First-principles data

crystal  system  functional  remark  result
splitting of chemisorbed AlFI2 into adsorbed AlFI and an iodine adatom on Al-terminated NiAl(100)  -  harmonic transition-state theory on RPBE//rev-vdW-DF2  no saddle, as the path falls straight to the products  decadic logarithm of the forward rate coefficient in s⁻¹ at 200 °C 13.0; decadic logarithm of the forward rate coefficient in s⁻¹ at 300 °C 13.0; decadic logarithm of the forward rate coefficient in s⁻¹ at 400 °C 12.9; log10 of the site-normalized backward rate constant in s⁻¹ at unit coverages, 300 °C 10.8; log10 γ at 300 °C, γ = reaction probability per gas-surface collision 0.0
the reaction SiH2I2* → SiHI2* + H* on Si-terminated PtSi(011) (axes b < a < c) precovered with 5.1 F per nm²  1.58 nm² cell  harmonic transition-state theory on optB88-vdW//rev-vdW-DF2  the same calculation in rev-vdW-DF2 missed its lab check on clean surfaces' barriers; it may split as it lands  decadic logarithm of the forward rate coefficient in s⁻¹ at 200 °C 7.1; decadic logarithm of the forward rate coefficient in s⁻¹ at 300 °C 8.0; decadic logarithm of the forward rate coefficient in s⁻¹ at 400 °C 8.7